According to LC-ωPBE-D3(BJ)/SMD//B3LYP-D4, H3PO4-assisted hydrolysis of the Si-F bond of Si(SiH3)3-F (cluster model of halogen-etched Si) in water (adduct-free direct pathway, 1 M etchant, 3 added explicit waters) (remark: this method missed its lab check) has a Gibbs free energy barrier at 25 °C (largest rise from the reactants or any preceding minimum) of 66.6 kJ/mol and a log10 of the reaction rate per bond in 1/s from the Eyring equation at 25 °C with 1 M etchant of 1.1. According to PBE0-D3(BJ)/SMD//B3LYP-D4, the aqueous cleavage of the Zn-O bond of Zn(OH)(H2O)2-OSn(OH)3 (a cluster model of an oxide of In, Ga, Zn or Sn, such as IGZO or ITO) by HF with H3O⁺ (1 M pre-complexed etchant, +3 explicit H2O, new metal-ligand bond forms first) (remark: this method missed its lab check; the metal has fewer neighbors than in many solids, so may react far more easily than its film; the metal may hold too few waters; ωB97M-V's barriers on metals are below measured ones; forms with a further bridge, which can be much lower, were left out) has a Gibbs free energy barrier at 25 °C (largest rise from the reactants or any preceding minimum) of 16.8 kJ/mol and a decadic logarithm of the Eyring–Polanyi rate per bond in s⁻¹ at 25 °C with the pre-formed etchant complex at 1 mol dm⁻³ of 9.9. At the PBE0-D3(BJ)/SMD//B3LYP-D4 level, HF-mediated Si–N bond breaking with H3O⁺ participation in the Si(NH2)(OH)2-NHSiH3 cluster model of SiN_x in aqueous media (associative reaction path, 1 M etchant as a preformed complex, 3 added explicit waters) (remark: this method missed its lab check; probably overstates the barrier, as another protonated group would leave first; rough, as its top isn't a saddle; ωB97M-V's Si-N barriers are far below those from measured etch rates) shows a Gibbs free energy barrier at 25 °C (largest rise from the reactants or any preceding minimum) of 19.7 kJ/mol and a decadic logarithm of the Eyring–Polanyi rate per bond in s⁻¹ at 25 °C with the pre-formed etchant complex at 1 mol dm⁻³ of 9.3. According to ωB97M-V/C-PCM//B3LYP-D4, the aqueous cleavage of the Si-O bond of Si(OH)F2-OSiH3 (a cluster model of SiO2) by HF2⁻ (6 further explicit waters, etchant at 1 mol/L, associative path) (remark: this method missed its lab check) has a Gibbs free energy barrier at 25 °C (largest rise from the reactants or any preceding minimum, including off-path minima) of 35.5 kJ/mol and a log10 of the reaction rate per bond in 1/s from the Eyring equation at 25 °C with 1 M etchant of 6.6. According to r²SCAN-D4/SMD//B3LYP-D4, the wet-etch step in which aqueous H2PO4⁻ breaks the Ge-O bond of the SiGe oxide model Ge(OH)3-OSiH3 (3 additional explicit waters, etchant concentration 1 mol/L, associative mechanism, alternative to the lowest-energy path located) (remark: this method missed its lab check) has a Gibbs free energy barrier at 25 °C (largest rise from the reactants or any preceding minimum) of 31.9 kJ/mol. At the ωB97M-V/C-PCM//B3LYP-D4 level, HF-mediated Si–N bond breaking with H3O⁺ participation in the Si(NH2)3-NH2 cluster model of SiN_x in aqueous media (with 3 extra waters treated explicitly, 1 mol L⁻¹ preassembled etchant, via an associative path other than the lowest path identified) (remark: this method missed its lab check; ωB97M-V's Si-N barriers are far below those from measured etch rates) shows a Gibbs free energy barrier at 25 °C (largest rise from the reactants or any preceding minimum) of 35.9 kJ/mol. At the ωB97M-V/SMD//B3LYP-D4 level, Si–O bond scission by the F⁻ ion in water for the SiH(OH)2–OSiH3 cluster model of hydrogen silsesquioxane (HSQ) (with 3 extra explicit water molecules and 1 M etchant, via an associative route) (remark: this method missed its lab check) shows a Gibbs free energy barrier at 25 °C (largest rise from the reactants or any preceding minimum) of 53.4 kJ/mol, a log10 of the reaction rate per bond in 1/s from the Eyring equation at 25 °C with 1 M etchant of 3.4 and a log10 of the dilute-limit bimolecular TST rate constant per bond in M⁻¹ s⁻¹ at 25 °C of 3.4. According to LC-ωPBE-D3(BJ)/SMD//B3LYP-D4, the Si–H bond-breaking reaction between the F⁻ anion and Si(OH)3-H with water as solvent (with 3 extra explicit water molecules and 1 M etchant, via an associative route) (remark: this method missed its lab check) has a Gibbs free energy barrier at 25 °C (largest rise from the reactants or any preceding minimum) of 83.2 kJ/mol and a log10 of the reaction rate per bond in 1/s from the Eyring equation at 25 °C with 1 M etchant of -1.8. At the r²SCAN-D4/SMD//B3LYP-D4 level, the aqueous cleavage of the Si-Si bond of Si(AsH2)(SiH3)(OH)-SiH3 (a cluster model of silicon with arsenic) by HF2⁻ (with 3 extra explicit water molecules and 1 M etchant, via an associative route) (remark: this method missed its lab check) shows a Gibbs free energy barrier at 25 °C (largest rise from the reactants or any preceding minimum) of 72.0 kJ/mol and a log10 of the reaction rate per bond in 1/s from the Eyring equation at 25 °C with 1 M etchant of 0.2. At the ωB97M-V/C-PCM//B3LYP-D4 level, the wet-etch step in which H2PO4⁻(aq) cleaves the Zn-O bond of Zn(OH)(H2O)2-OZn(OH)(H2O)2 (a cluster standing in for IGZO, ITO or another oxide of In, Ga, Zn or Sn) (with 3 more explicit water molecules and 1 mol dm⁻³ etchant, entering group attaches to the metal first, not the most favourable route found) (remark: this method missed its lab check; the metal has fewer neighbors than in many solids, so may react far more easily than its film; the metal may hold too few waters; ωB97M-V's barriers on metals are below measured ones; forms with a further bridge, which can be much lower, were left out) shows a Gibbs free energy barrier at 25 °C (largest rise from the reactants or any preceding minimum) of 46.8 kJ/mol. At the ωB97M-V/C-PCM//B3LYP-D4 level, aqueous-phase Si–O bond scission in the SiO2 cluster model Si(OH)F2-OSiH3 by HF in the presence of H3PO4 (associative reaction path, 1 M etchant as a preformed complex, 3 added explicit waters) (remark: this method missed its lab check) shows a Gibbs free energy barrier at 25 °C (largest rise from the reactants or any preceding minimum) of 61.0 kJ/mol and a decadic logarithm of the Eyring–Polanyi rate per bond in s⁻¹ at 25 °C with the pre-formed etchant complex at 1 mol dm⁻³ of 2.1. At the r²SCAN-D4/SMD//B3LYP-D4 level, the breaking of the Zr-O bond by aqueous F⁻ in zirconium silicate modeled as the cluster Zr(OH)3-OSi(OH)3 (3 additional explicit H₂O, etchant at 1 mol L⁻¹, path starting with binding of the new group at the metal center) (remark: this method missed its lab check; the metal has fewer neighbors than in many solids, so may react far more easily than its film; the metal may hold too few waters; ωB97M-V's barriers on metals are below measured ones; forms with a further bridge, which can be much lower, were left out) shows a Gibbs free energy barrier at 25 °C (largest rise from the reactants or any preceding minimum) of 44.2 kJ/mol and a log10 of the reaction rate per bond in 1/s from the Eyring equation at 25 °C with 1 M etchant of 5.1.